First-principles data

Calculations on interstitial molecular N2 in amorphous InGaZnO4 with HSE06 (remark: a learned potential made the glass; not checked against measurements; a lower hop is often missed; one hop doesn't show how mobile it is) yield a site-to-site standard deviation of the lowest activation energy for a single N2 hop (sites beside voids, charge 0) of 0.90 eV.
With PBEsol ΔSCF on r2SCAN+rVV10 geometries, we obtain for a surface Ti atom (bonded to 5 O, and to O of the adsorbate; 1.5 Å below the adsorbate-free surface's top heavy atom) beside the adsorbed product of the step O-TiBr3* + H2O → O-TiBr2(OH)* + HBr (earlier: TiBr4 binds at O-H and loses Br as HBr) on hydroxylated anatase TiO2(001), with 4.7 terminal OH per nm² (coverage 0.78 per nm²) (remark: its lab check passed, but had no case like this; the real surface's full reconstruction is left out; its calibration, in a metal, may not carry over; the product may have lower forms; less sure, as electrons probably drifted into a level that the hole pulls down; less sure for a transition metal in a compound) an E_B(Ti 2p3/2) (adsorbate-free surface E_vac = 0, calibrated to one experimental line) of 463.09 eV.
Calculations on the band of the Si-O stretch of OH bonded to Si (mixed with the bend of OH bonded to Si; motion of the slab's own bonds; 8 modes per cell) at the reacting site before the step In-O-H* + HfCl4 → In-O-HfCl3* + HCl (earlier: InMe3 binds at O-H and loses Me as CH4, then H2O replaces the grafted group's Me with OH, releasing CH4 (twice)) on α-cristobalite SiO2(101) with a single-silanol density of 4.9 nm⁻² (simulation cell of 1.6 nm²) with PBEsol yield a mean bond length ⟨r⟩ of the stretching bonds of 1.634 Å.
With ωB97M-V/SMD//B3LYP-D4 with no outer waters, we obtain for the aqueous equilibrium [Ce(H2O)8]³⁺ + NCS⁻ ⇌ [Ce(NCS)(H2O)7]²⁺ + H2O (ligand, in any protonation state: thiocyanate) (remark: this method missed its lab check; the method's mean absolute error on like measurements is 9.3 log units) a log₁₀ K_bind (25 °C) of 3.2 and a standard free energy of reaction (ΔG°_r, 25 °C) of -18.4 kJ mol⁻¹.
Calculations on Ga solute in zirconium disilicide (Cmcm) (Δμ_i ≤ 0 and vacancy E_f ≥ 0 as the only bounds on the rich limits, no limits from other compounds) with optB86b-vdW on r2SCAN geometries (remark: the same calculation in r2SCAN missed its lab check) yield an activation energy for Si-vacancy-mediated diffusion at equilibrium under Zr-rich conditions, referenced to the most stable site of 1.21 eV and an equilibrium activation energy for diffusion by the Si vacancy mechanism, relative to its most stable site (Si-rich limit) of 2.21 eV.
Calculations on the complex formed by substitutional Sc on the Hf site and Li in an interstitial position in m-hafnium oxide (charge +1, spin 1/2, about C1 symmetry, nucleus: Sc with 7 O at 2.04 to 2.27 Å and 1 Li at 2.43 Å, part of the defect, 2.19 Å from the atom with the most spin) with HSE06 yield an integrated spin magnetization in the atom's Voronoi volume of -0.011 electrons, a N_s↑ − N_s↓ in the atom's PAW sphere of -0.001 electrons, a p-projected spin magnetization within the atom's PAW sphere of -0.002 electrons and a d contribution to the site's PAW-sphere spin magnetisation of -0.012 electrons.
With r2SCAN on HSE06 geometries, we obtain for Hf on Al's site next to Y on Al's site in alpha-Al2O3 (R-3c) (charge 0, spin 1/2, about C3 symmetry, nucleus: Al with 6 O at 1.82 to 1.99 Å, 2.9 Å from the atom with the most spin, mean of 3 alike) (remark: the isotropic part lacks core polarization) an a_iso(²⁷Al) of 6.81 MHz and a ²⁷Al anisotropic hyperfine constant b (A∥ = a + 2b) of 0.42 MHz.
Calculations on the complex formed by substitutional Mg on the Si site and a C vacancy defect in 4H-silicon carbide (4H polytype, charge 0, Cs symmetry, local vibrational mode: the 3rd highest of 3, mostly of atoms other than the defect's Mg, in a phonon gap) with r2SCAN (remark: its lab check passed, but had no case like this) yield a harmonic vibrational frequency of 682 cm⁻¹, an ω_harm (²⁶Mg substituted for ²⁴Mg at the defect Mg) of 682 cm⁻¹ and a harmonic LVM wavenumber, ¹³C replacing ¹²C on one nearby C site of 669 cm⁻¹.